Task: estimate the r²SCAN result for a Zn atom (bonded to 4 O; 3.67 Å from the defect) at interstitial H (charge +1; as a hydroxyl; nearest metals In at 2.4 Å, In at 2.7 Å, Zn at 2.8 Å, Ga at 2.8 Å and In at 2.9 Å) in amorphous InGaZnO4 (remark: such values missed their lab check; a learned potential made the glass).
Answer: quadrupole coupling C_Q of ⁶⁷Zn 19.8 MHz and field-gradient asymmetry η 0.38

Q: What does r²SCAN give for a Zn atom (bonded to 4 O; 3.99 Å from the defect) at an O vacancy (charge +2; the missing O was bonded to 1 In, 1 Ga and 1 Zn; nearest metals Zn at 2.4 Å, In at 2.9 Å, Ga at 3.2 Å, Ga at 3.3 Å and Ga at 3.4 Å) in amorphous In-Ga-Zn oxide (In:Ga:Zn = 1:3:2) (remark: such values missed their lab check; a learned potential made the glass)?
A: The quadrupole coupling C_Q of ⁶⁷Zn is 37.1 MHz and the field-gradient asymmetry η is 0.37.

Task: estimate the r²SCAN result for a Zn atom (bonded to 4 O; 3.16 Å from the defect) at interstitial H (charge -1; as a hydroxyl; nearest metals Ga at 2.5 Å, Zn at 2.6 Å, Zn at 2.6 Å, In at 2.6 Å and Zn at 2.7 Å) in amorphous multicomponent oxide with In, Ga and Zn cations in a mole ratio of 1:1:4 (remark: such values missed their lab check; a learned potential made the glass; it may ionize in a larger cell; metals trap two of the electrons, and in HSE06 such forms are almost never as stable as charge +1).
Answer: quadrupole coupling C_Q of ⁶⁷Zn 12.4 MHz and field-gradient asymmetry η 0.76

Task: estimate the r²SCAN result for a Zn atom (bonded to 4 O; 3.26 Å from the defect) at interstitial H (charge -1; as H on metal; nearest metals Zn at 1.7 Å, Zn at 1.7 Å, Zn at 2.9 Å, In at 2.9 Å and Zn at 3.1 Å) in a-InZnO (In:Zn = 1:3) (remark: such values missed their lab check; a learned potential made the glass; usually not the lowest form at this charge).
Answer: quadrupole coupling C_Q of ⁶⁷Zn -13.2 MHz and field-gradient asymmetry η 0.59